Computed values

formula & space group & system & theory & remark & result & experimental value \\
\hline
SiF(CH$_3$)$_2$* → SiFCH$_3$* + CH$_3$* on Ru(0001) & - & - & rev-vdW-DF2 & this method missed its lab check & activation energy from the adsorbed reactant 0.20 eV & - \\
low-density amorphous InGaZnO$_4$ (4.75 g/cm³) & - & O atom (of a hydroxyl; neighbours Zn at 2.00 Å (which has 4 O), In at 2.33 Å (5 O), In at 2.48 Å (4 O); H at 0.971 Å; 0.97 Å from the defect) at interstitial H (charge -1; as a hydroxyl; nearest metals Zn at 2.5 Å, In at 2.8 Å, Ga at 2.9 Å, In at 2.9 Å and Ga at 3.5 Å) & HSE06 on r²SCAN geometries & such values missed their lab check; a learned potential made the glass; it may ionize in a larger cell; metals trap two of the electrons, and in HSE06 such forms are almost never as stable as charge +1; includes a lasting rearrangement of the glass & ¹⁷O QCC (C_Q) -6.39 MHz; asymmetry parameter of the nuclear quadrupole interaction 0.22 & - \\
third intermediate in the aqueous cleavage of the Si-Ge bond of SiF3-GeH3 (a cluster model of SiGe) by F⁻ & - & 3 further explicit waters, etchant at 1 mol/L, associative path; at this point: with the bond broken and a new group on the center & B3LYP-D4/C-PCM & - & length of the Si–Ge bond to the leaving group 6.088 Å; Si-O bond length (entering group) 1.704 Å; angle of the new bond relative to the bond to the leaving group 3 deg & - \\
the aqueous cleavage of the Si-O bond of Si(CH3)2(OH)-OSi(OH)3 (a cluster model of a low-k organosilicate) by water (helped by H3PO4) & - & 3 further explicit waters, etchant at 1 mol/L, associative path & r²SCAN-D4/SMD//B3LYP-D4 & this method missed its lab check; in ωB97M-V/SMD it lies below a neighboring minimum, so is no barrier from that side & first transition-state free energy with respect to infinitely separated reactants (silicon–oxygen bond formation and hydrogen transfer, 25 °C) 92.5 kJ/mol; G(TS2) − G(separated reactants) for Si–O bond breaking with H transfer at 25 °C 98.9 kJ/mol & - \\
elementary step CH$_3$NH(ad) → CH$_3$(ad) + NH(ad) on ε-TaN(10-11) terminated by N atoms & - & - & harmonic transition-state theory on optB88-vdW//rev-vdW-DF2 & the same calculation in rev-vdW-DF2 missed its lab check on barriers & decadic logarithm of the forward rate coefficient in s⁻¹ at 200 °C 0.0; decadic logarithm of the forward rate coefficient in s⁻¹ at 300 °C 2.3; decadic logarithm of the forward rate coefficient in s⁻¹ at 400 °C 3.9; log₁₀(k_−1/s⁻¹), reverse step, per site with θ = 1 for each reacting adsorbate, T = 300 °C -8.3 & - \\
clean Si(100)-p(2×2) with buckled dimers & - & C atom (bonded to 3 H and Ga; one of 3 alike) of intact adsorbed GaMe3, at a coverage of 0.85/nm² & HSE06 ΔSCF on r²SCAN+rVV10 geometries & not checked against measurements; at best metastable, as a reacted form is lower & chemical shift ΔE$_b$ of the C 1s core level relative to C with 3 H and one Ga as bonded neighbours in an isolated Ga(CH3)3 molecule -2.30 eV & - \\
(Sc, P) co-doped monoclinic HfO$_2$ (P21/c) with 9.38% Sc and 9.38% P on the cation sites & - & zero stress, one Hf$_{26}$Sc$_3$P$_3$O$_{64}$ special quasirandom structure (SQS) & r²SCAN+rVV10 & not checked against measurements & pseudocubic lattice parameter, shortest axis 5.083 Å; b$_{pc}$ (a$_{pc}$ ≤ b$_{pc}$ ≤ c$_{pc}$) 5.123 Å; largest of the three pseudocubic cell lengths 5.312 Å & - \\
gaseous AlMe(NMe2) & - & name: (dimethylamido)(methyl)aluminium & ωB97M-V//ωB97X-D3(BJ) & - & Al 3p character of the added electron's orbital in the geometry-optimised anion 37 %; Al 3s character of the added electron's orbital in the geometry-optimised anion 37 %; C 2p character of the added electron's orbital in the geometry-optimised anion 10 %; fraction of the relaxed anion's excess-electron orbital outside the occupied free-atom shells 7 %; r$_{rms}$ (added-electron orbital, anion at its optimized geometry) 2.1 Å & - \\
Cl abstraction from adsorbed cyclo[C(CH$_2$CH$_3$)(SiCl)CHCHCHCH] giving adsorbed cyclo[C(CH$_2$CH$_3$)(Si)CHCHCHCH] and adsorbed Cl on Ni-terminated δ-Ni$_2$Si(100) (b < a < c setting) & - & - & harmonic transition-state theory on optB88-vdW//rev-vdW-DF2 & the same calculation in rev-vdW-DF2 missed its lab check on barriers & decadic logarithm of the forward rate coefficient in s⁻¹ at 200 °C 8.3; decadic logarithm of the forward rate coefficient in s⁻¹ at 300 °C 9.1; decadic logarithm of the forward rate coefficient in s⁻¹ at 400 °C 9.7; log₁₀(k_−1/s⁻¹), reverse step, per site with θ = 1 for each reacting adsorbate, T = 300 °C 5.5 & - \\
wurtzite Ga$_{0.75}$Sc$_{0.25}$N doped with 16.7% La on the cation sites & - & stress-free, one Ga$_{28}$Sc$_{12}$La$_8$N$_{48}$ SQS, homogeneous ferroelectric reversal along the path through the layered-hexagonal nonpolar reference & HSE06 on r²SCAN+rVV10 geometries & - & theoretical VBM–CBM gap (at the transition state) 2.21 eV & - \\
amorphous indium zinc oxide (In:Zn = 2:1 in atomic ratio) with interstitial chlorine & - & for E$_F$ at the CB minimum and ½Cl$_2$ as the reservoir, at the position where Cl settles at charge -1 as chloride, with bond distances of 2.61 Å to Zn and of 2.69 and 2.91 Å to In & HSE06 & a learned potential made the glass; not checked against measurements; one site in one model & formation energy in charge state -1 -0.56 eV & - \\
β-Si$_3$N$_4$(0001) with 6.0 NH$_2$/nm² and 6.0 NH/nm² & - & band of the rock of CH3 bonded to C (mixed with the C-C stretch of CH2 bonded to C and Si; C-C stretch of CH3 bonded to C; the lower in wavenumber of 2 such; one mode per cell) at the reacting site after the step N-H* + Si(nPr)Cl3 → N-Si(nPr)Cl2* + HCl, 1.5 nm² supercell & r²SCAN+rVV10 & such values missed their lab check in r2SCAN+rVV10; the product may have lower forms & harmonic normal-mode frequency 904 cm^-1; harmonic band position after H → D exchange 715 cm^-1 & - \\
H in place of one Cu atom 1.0 Å below the Al-terminated θ-CuAl2(001) surface & - & H sits at the side of the vacancy, whose formation is included & r²SCAN+rVV10 on rescaled rev-vdW-DF2 geometries & the same calculation in rev-vdW-DF2 missed its lab check on pure metals & substitution energy (H taken from gaseous ½ H2, Cu returned to solid Cu) 1.13 eV; energy change on moving the impurity to this site from an equivalent site 3.5 Å below the surface -0.42 eV & - \\
V2C & Pbcn & r2SCAN structure, axes a < c < b & r²SCAN + Boltzmann transport with a constant relaxation time & this method missed its lab check on Hall coefficients for a constant mean free path & ordinary R$_H$ (B ∥ a, B → 0, 295 K) 6.75 ×10⁻¹⁰ m³/C; ordinary R$_H$ at 295 K (H ∥ b, low-field limit, negative if electron-like) 0.102 ×10⁻¹⁰ m³/C; initial slope dρ_H/dB of the ordinary Hall resistivity at 295 K for B ∥ c (negative if electron-like) 3.44 ×10⁻¹⁰ m³/C; ordinary ⟨R$_H$⟩ (295 K, B → 0, orientation average) 3.43 ×10⁻¹⁰ m³/C & - \\
alpha-cristobalite SiO$_2$ (101) surface, single silanol coverage 4.9 /nm² & - & reaction O-AlMe(OiPr)* + H → O-Al(OiPr)* + CH4 (ligand's removal by a hydrogen atom; following O-H* + AlMe2(OiPr) → O-AlMe(OiPr)* + CH4; the grafted Al is bonded to one O and one OH of the surface), surface cell area 1.63 nm² & r²SCAN+rVV10 & not checked against measurements & E$_a$ (relative to the adsorbed state) 0.72 eV; transition-state energy relative to the separated reactants 0.66 eV; activation energy of the reverse reaction starting from the adsorbed products 1.79 eV; E$_a$,overall incl. desorption (largest energy increase from any state to a later one) 0.72 eV & - \\
Nb (niobium metal) & Im-3m & (110) surface plane, without surface reconstruction & RPBE on rescaled PBEsol geometries & not checked against measurements & surface energy 1.92 J m-2 & Nb (Im-3m): mean surface energy = 2.1 J/m² (high temperature, printed temperature unit doubtful) \\
rhombohedral germanium monotelluride & - & Zn$_{\mathrm{i}}$ & r²SCAN+rVV10 & - & d$_{min}$(Zn–Ge), q = +2 2.49 Å; d$_{min}$(Zn–Ge), q = 0 2.42 Å & - \\
α-gallium(III) nitride & - & K$_{\mathrm{Ga}}$ & DD-RSH-CAM & - & d$_{min}$(K–N), q = -2 2.35 Å; off-center displacement of K (charge state -2) 0.23 Å & - \\
gas-phase dissociative ionization e⁻ + GaCl2(NMe3) → GaCl(NMe3) + Cl⁺ + 2 e⁻ & - & - & ωB97M-V//ωB97X-D3(BJ) & not checked against measurements & thermochemical onset at 0 K 15.61 eV & - \\
alpha-aluminium oxide & R-3c & nearest-neighbor Y$_{\mathrm{Al}}$–H$_{\mathrm{i}}$ pair, q = +1, point group C1 & RPBE at r²SCAN's lattice & - & length of the defect's H-O bond 1.000 Å; H···A distance (A = nearest acceptor faced by the defect H, here O) 1.709 Å & - \\
gas-phase reaction Sc(iBu)3 → Sc(iBu)2 + iBu & - & - & a collision-limit estimate on ωB97M-V//PBE0-D3(BJ) & not checked against measurements & upper bound on log10(k∞/s⁻¹) at 200 °C -12.4; upper bound on log10(k∞/s⁻¹) at 300 °C -6.6; upper bound on log10(k∞/s⁻¹) at 400 °C -2.6 & - \\
OH/4H-SiC(0001) (one adsorbate on each top Si) after OH → F substitution at 1.0 nm⁻² & - & reaction OH(surface) + 1/2 F2(g) → F(surface) + 1/2 O2(g) + 1/2 H2(g), surface unit cell of 0.98 nm² & RPBE//r²SCAN+rVV10 & r2SCAN+rVV10 missed its lab check on metals; on the hexagonally stacked one of this polytype's two terraces; the starting surface has a lower form & mean energy of reaction for building up this coverage from zero -0.64 eV & - \\
cubic diamond (carbon) & - & Br$_{\mathrm{C}}$ & r²SCAN & - & d$_{min}$(Br–C), q = 0 1.84 Å; off-center displacement of Br (charge state 0) 0.29 Å; d$_{min}$(Br–C), q = -1 1.82 Å; off-center displacement of Br (charge state -1) 0.32 Å & - \\
Al(CH3CH(CH2)CH3)2(iPr-amd) adsorbed on Al/Ni-terminated NiAl(110) & - & iPr-amd: N,N'-diisopropylacetamidinate & RPBE//rev-vdW-DF2 & the same calculation in rev-vdW-DF2 missed its lab check & energy of adsorption (negative = exothermic) 0.49 eV; energy of formation from Al(s), CH$_4$(g), NH$_3$(g) and H$_2$(g) 14.31 eV & - \\